Simulation summary

amorphous InGaZnO4 of low density (5.24 g/cm³), O atom (neighbours Zn at 1.84 Å (which has 4 O), In at 2.09 Å (5 O), In at 2.14 Å (5 O); 2.79 Å from the defect) at an O vacancy (charge +2; the missing O was bonded to 1 Ga and 3 Zn; nearest metals Zn at 1.8 Å, Ga at 2.0 Å, Zn at 2.8 Å, Zn at 2.8 Å and In at 3.5 Å), 1 eV broadening, energy scale calibrated to ZnO's measured peak | r2SCAN with half a core hole (remark: such values missed their lab check; a learned potential made the glass; includes a lasting rearrangement of the glass) | peak energy of the O K-edge absorption (5th of 5 peaks) 547.0 eV